HSE06 gives a sodium substitutional on silicon (Na_Si) in 4H-SiC (on the 2a site with 4 C neighbours at a mean 1.88 Å) a highest stable charge q of 1 e and a lower end of the stable charge-state range of -3 e.
HSE06 gives a strontium substitutional on gallium (Sr_Ga) in zinc-blende GaAs in #216 (remark: a further charge may be stable; not checked against measurements) a highest stable charge q of 0.00 e and a lower end of the stable charge-state range of -1 e.
HSE06 gives an iridium substitutional on silicon (Ir_Si) in GeSi3 in #115 (an ordered alloy, on the 1c site with 4 Si neighbours at a mean 2.36 Å) (remark: this method missed its lab check) a highest stable charge q of 1 e and a lower end of the stable charge-state range of -1 e.
HSE06 predicts that a lanthanum substitutional on scandium (La_Sc) in bixbyite Sc2O3 (on the 8a site with 6 O neighbours at a mean 2.12 Å) has a highest stable charge q of 1 e and a lower end of the stable charge-state range of 0.00 e.
DD-RSH-CAM predicts that a phosphorus interstitial (P_i) in rutile GeO2 in #136 (remark: a lower state may be missing; a further charge may be stable; this method missed its lab check) has a highest stable charge q of 5 e.
HSE06 gives interstitial H in CaF2 in Fm-3m a highest stable charge q of 1 e and a lower end of the stable charge-state range of -1 e.
r2SCAN with HSE06 band edges predicts that P on Sn's site in rutile SnO2 in P42/mnm (remark: a further charge may be stable; this method missed its lab check) has a highest stable charge q of 1 e and a lower end of the stable charge-state range of 0.00 e.
r2SCAN with HSE06 band edges predicts that a magnesium interstitial (Mg_i) in B-Nb2O5 (remark: a lower state may be missing; a further charge may be stable) has a highest stable charge q of 2 e and a lower end of the stable charge-state range of 0.00 e.
r2SCAN with HSE06 band edges gives an indium substitutional on zinc (In_Zn) in cubic ZnSe (remark: this method missed its lab check) a highest stable charge q of 1 e and a lower end of the stable charge-state range of 0.00 e.
r2SCAN with HSE06 band edges predicts that a phosphorus interstitial (P_i) in Si-I (remark: a lower state may be missing) has a highest stable charge q of 1 e and a lower end of the stable charge-state range of -1 e.
DD-RSH-CAM gives a zirconium substitutional on cadmium (Zr_Cd) in hexagonal CdSe (remark: a further charge may be stable) a highest stable charge q of 2 e and a lower end of the stable charge-state range of 0.00 e.
DD-RSH-CAM gives a silver interstitial (Ag_i) in romarchite (SnO) (remark: a lower state may be missing; this method missed its lab check) a highest stable charge q of 1 e and a lower end of the stable charge-state range of 0.00 e.
HSE06 predicts that Ga on Zr's site in monoclinic ZrO2 in P21/c (remark: not checked against measurements) has a highest stable charge q of 1 e and a lower end of the stable charge-state range of -1 e.
DD-RSH-CAM gives a gold substitutional on hafnium (Au_Hf) in HfZrO4 in #2 (an ordered alloy) a highest stable charge q of 1 e and a lower end of the stable charge-state range of -3 e.
r2SCAN with HSE06 band edges predicts that a silicon substitutional on gallium (Si_Ga) in β-Ga2O3 (on the 4i site with 4 O neighbours at a mean 1.85 Å) (remark: this method missed its lab check) has a highest stable charge q of 1 e and a lower end of the stable charge-state range of 0.00 e.
DD-RSH-CAM predicts that Zr on Sr's site in cubic SrTiO3 in Pm-3m (remark: a further charge may be stable) has a highest stable charge q of 2 e and a lower end of the stable charge-state range of 0.00 e.
DD-RSH-CAM gives Be on B's site in h-BN in P63/mmc (remark: a lower state may be missing; a further charge may be stable; this method missed its lab check) a highest stable charge q of 1 e and a lower end of the stable charge-state range of -1 e.
DD-RSH-CAM gives Sr on Ti's site in anatase TiO2 in I41/amd (remark: a further charge may be stable) a highest stable charge q of 0.00 e and a lower end of the stable charge-state range of -2 e.
r2SCAN+rVV10 with HSE06 band edges gives a fluorine substitutional on antimony (F_Sb) in zinc-blende InSb (remark: a charge may not be stable; a further charge may be stable; this method missed its lab check) a highest stable charge q of 2 e and a lower end of the stable charge-state range of 0.00 e.
DD-RSH-CAM gives a sulfur substitutional on nitrogen (S_N) in orthorhombic Ta3N5 (on the 8f site with 3 Ta neighbours at a mean 2.01 Å) (remark: a further charge may be stable; this method missed its lab check) a highest stable charge q of 1 e and a lower end of the stable charge-state range of 0.00 e.
HSE06 predicts that interstitial Zn in α-GeSe in Pnma (remark: a further charge may be stable; a lower state may be missing; this method missed its lab check) has a highest stable charge q of 2 e and a lower end of the stable charge-state range of 0.00 e.
r2SCAN with HSE06 band edges predicts that interstitial Ag in bixbyite In2O3 in Ia-3 (remark: a lower state may be missing; the carriers may be the host's own; a charge may not be stable) has a highest stable charge q of 3 e.
HSE06 predicts that a selenium substitutional on phosphorus (Se_P) in zinc-blende InP (remark: this method missed its lab check) has a highest stable charge q of 1 e and a lower end of the stable charge-state range of 0.00 e.
r2SCAN with HSE06 band edges gives interstitial C in zinc-blende AlP in F-43m (remark: a lower state may be missing; a charge may not be stable) a highest stable charge q of 2 e and a lower end of the stable charge-state range of -2 e.
HSE06 predicts that an iron substitutional on boron (Fe_B) in c-BP (remark: this method missed its lab check) has a highest stable charge q of 1 e and a lower end of the stable charge-state range of -1 e.
DD-RSH-CAM gives a phosphorus substitutional on tellurium (P_Te) in rhombohedral Sb2Te3 (on the 6c site with 3 Sb neighbours at a mean 3.00 Å) (remark: this method missed its lab check) a highest stable charge q of 0.00 e and a lower end of the stable charge-state range of -1 e.
DD-RSH-CAM gives a phosphorus interstitial (P_i) in cristobalite-like GeSe2 in #122 (remark: a lower state may be missing; a further charge may be stable; this method missed its lab check) a highest stable charge q of 1 e.
HSE06 gives a magnesium substitutional on scandium (Mg_Sc) in ScAl7N8 in #8 (an ordered alloy) (remark: a further charge may be stable; not checked against measurements) a highest stable charge q of 0.00 e and a lower end of the stable charge-state range of -1 e.
HSE06 predicts that Sb on Te's site in alpha-GeTe in R3m (remark: this method missed its lab check) has a highest stable charge q of 0.00 e and a lower end of the stable charge-state range of -1 e.
HSE06 predicts that a gadolinium substitutional on silicon (Gd_Si) in α-quartz SiO2 (remark: the carriers may be the host's own; a charge may not be stable; not checked against measurements) has a highest stable charge q of 3 e.